Simulation summary

PBEsol, with independent particles predicts that Co13Pt3 (space group P-6m2) (gap: HSE06, wavelength: 365, period: 100, width: 30, height: 150) has a film RI at 365 nm of 1.62 and an imaginary part of the film's refractive index at 365 nm of 3.44.